Formula, Symmetry, Method, Remark, Result, experiment
Au₂C₂N₂TeSe, P3m1, r2SCAN, -, ρ_calc 5.138 g cm⁻³; avg. NN distance rNN 1.665 Å; a-axis length 4.534 Å; length of lattice vector c 23.69 Å; mean first-shell distance ⟨R⟩ for the Au site 2.388 Å, -
CsHBr₂, I4/mcm, HSE06, -, ρ_calc 3.382 g cm⁻³; avg. NN distance rNN 2.221 Å; a-axis length 7.821 Å; length of lattice vector c 9.431 Å; mean distance d_avg of the 8 nearest atoms from the Cs site 3.787 Å, -
ScNi₄As₂, P4₂/mnm, r2SCAN, -, ρ_calc 7.726 g cm⁻³; avg. NN distance rNN 2.406 Å; a-axis length 7.050 Å; length of lattice vector c 3.715 Å; mean distance d_avg of the 9 nearest atoms from the Ni site 2.490 Å, -
Nb7Rh6, R-3m, r2SCAN, -, ρ_calc 10.03 g cm⁻³; avg. NN distance rNN 2.627 Å; a-axis length 5.235 Å; length of lattice vector c 26.53 Å; mean first-shell distance ⟨R⟩ for the Nb site 2.955 Å, -
AuCu, Pm3̄m, r2SCAN, -, ρ_calc 14.89 g cm⁻³; avg. NN distance rNN 2.662 Å; a-axis length 3.074 Å; mean distance d_avg of the 8 nearest atoms from the Au site 2.662 Å, "AuCu (tetra-auricupride, P4/mmm): density 15.03 g/cm³"
AuPbAs, P213, r2SCAN, -, ρ_calc 11.13 g cm⁻³; avg. NN distance rNN 2.669 Å; a-axis length 6.587 Å; mean distance d_avg of the 4 nearest atoms from the Pb site 2.874 Å, -
HfRuBr₆, P3̄1m, r2SCAN+rVV10, -, ρ_calc 5.543 g cm⁻³; avg. NN distance rNN 2.554 Å; length of lattice vector c 6.048 Å; mean distance d_avg of the 2 nearest atoms from the Br site 2.577 Å, -
NaNbS₃, Amm2, PBEsol, -, ρ_calc 3.192 g cm⁻³; avg. NN distance rNN 2.418 Å; a-axis length 4.565 Å; cell length b 6.924 Å; length of lattice vector c 6.979 Å; mean distance d_avg of the 11 nearest atoms from the Na site 3.346 Å, -
InAl₃P₄, P3m1, r2SCAN+rVV10, -, ρ_calc 3.075 g cm⁻³; avg. NN distance rNN 2.385 Å; a-axis length 3.924 Å; length of lattice vector c 12.94 Å; mean distance d_avg of the 4 nearest atoms from the Al site 2.385 Å, -
YInI, P3̄m1, r2SCAN+D3(BJ), -, ρ_calc 5.572 g cm⁻³; avg. NN distance rNN 3.004 Å; a-axis length 4.461 Å; length of lattice vector c 11.43 Å; mean distance d_avg of the 3 nearest atoms from the In site 2.765 Å, -
Be₂ZnS₂Se, Cmc2₁, r2SCAN, -, ρ_calc 3.707 g cm⁻³; avg. NN distance rNN 2.174 Å; a-axis length 10.94 Å; cell length b 6.259 Å; length of lattice vector c 5.925 Å; mean distance d_avg of the 4 nearest atoms from the Be site 2.153 Å, -
KNa₂AgO₂, I4/mmm, PBEsol, -, ρ_calc 3.589 g cm⁻³; avg. NN distance rNN 2.234 Å; a-axis length 4.732 Å; length of lattice vector c 9.298 Å; mean distance d_avg of the 14 nearest atoms from the K site 3.231 Å, -
SnCdSSe, Pmmn, PBEsol, -, ρ_calc 6.177 g cm⁻³; avg. NN distance rNN 2.772 Å; a-axis length 4.029 Å; cell length b 5.733 Å; length of lattice vector c 7.964 Å; mean distance d_avg of the 6 nearest atoms from the Cd site 2.797 Å, -
BaCaMn8As4, P2/m, r2SCAN, "doubtful: the cells may be in different spin or electronic states, so their differences needn't come from the stated change", ρ_calc 5.377 g cm⁻³; avg. NN distance rNN 2.659 Å; a-axis length 7.701 Å; cell length b 4.412 Å; length of lattice vector c 8.699 Å; β (conventional cell) 106.7 °, -
Mg₂TeO₅, Cmcm, r2SCAN, -, ρ_calc 4.393 g cm⁻³; avg. NN distance rNN 1.924 Å; a-axis length 3.867 Å; cell length b 10.14 Å; length of lattice vector c 9.877 Å; mean distance d_avg of the 6 nearest atoms from the Te site 1.926 Å, -
W3NbAl2N2, P3m1, r2SCAN, -, ρ_calc 11.55 g cm⁻³; avg. NN distance rNN 2.331 Å; a-axis length 2.854 Å; length of lattice vector c 14.80 Å; mean distance d_avg of the 3 nearest atoms from the W site 2.176 Å, -